Calculated properties

At the PBEsol level, molybdenum diarsenide (MoAs2) in C2/m (at 10 GPa) shows a density of states within about 0.2 eV of the Fermi energy of 0.308 states/eV per atom, a Voigt–Reuss–Hill shear modulus of 110.0 GPa, a Young's modulus E in the Hill approximation of 279.3 GPa, a VRH Poisson's ratio of 0.270, a polycrystalline P-wave velocity of 6.341 km s⁻¹ and a polycrystalline shear wave velocity of 3.561 km s⁻¹.
According to PBEsol, MgZr3N in Pmmm (-3.6% uniaxial strain along [100], other dimensions held) has a density of states within about 0.2 eV of the Fermi energy of 0.662 states/eV per atom, an energy relative to the unstrained structure of 16.26 meV/atom and a σ_uniaxial (tensile > 0) of -7.620 GPa.
According to revTPSS, Fe2CoPb in F-43m has a density of states within about 0.2 eV of the Fermi energy of 0.804 states/eV per atom, a Fermi velocity averaged over the Fermi surface of 3.113 10⁵ m/s, a spin polarization around the Fermi energy of -43.44 % and a maximum spin magnetic moment on a single atom of 2.735 μ_B.
According to r²SCAN+D3(BJ)-ATM, V4InGaC2 in P-6m2 has a density of states within about 0.2 eV of the Fermi energy of 0.587 states/eV per atom.
At the TM level, Sc3Zn2In in P4/mmm shows a density of states within about 0.2 eV of the Fermi energy of 0.757 states/eV per atom.
At the AM05 level, Hf3TaO in Pm-3m shows a density of states within about 0.2 eV of the Fermi energy of 0.519 states/eV per atom.
At the r2SCAN level, tungsten diboride (WB2) in R-3m shows a density of states within about 0.2 eV of the Fermi energy of 0.287 states/eV per atom.
According to SCAN+rVV10, 1T-titanium ditelluride (+4.5% shear strain between [1-100] and [11-20]) has a density of states within about 0.2 eV of the Fermi energy of 0.433 states/eV per atom, a Fermi velocity averaged over the Fermi surface of 4.122 10⁵ m/s, an energy relative to the unstrained structure of 4.292 meV/atom and a shear stress τ of 1.278 GPa.